Calculations on ZnTiO3 in R-3 with PET-OMat-S (machine-learned potential) yield a volume of 10.8 Å³ per atom.
Calculations on trigonal ZnPbS₂O₈ in P3̄, trigonal with DFT-PBEsol yield an elastic Debye temperature of 337.4 K.
With DFT-PBEsol, we obtain for rhombohedral Al₂Ga₂Sc₃N₇ in R3m, rhombohedral (-1.2% uniaxial strain along [11-20]) a hole mass (harmonic mean over directions) of 0.604 m_e, an energy relative to the unstrained cell of 1.762 meV/atom and a uniaxial stress, positive in tension of -4.831 GPa.
Calculations on Pb3P2Se6 in P-3 (-1% uniaxial strain along [1-100]) with DFT-PBEsol yield a mean electron effective mass of 0.38 electron masses.